Simulation summary

Calculations on an In atom (bonded to 5 O at 2.11 to 2.22 Å) in low-density non-crystalline InGaZnO<sub>4</sub> (mass density 5.24 g/cm³) (melt-quench model no. 1, without defects) with r2SCAN with semicore states (remark: such values missed their lab check, which had only other elements; a learned potential made the glass) yield a ¹¹⁵In nuclear quadrupole coupling constant (C_Q) of 242 MHz.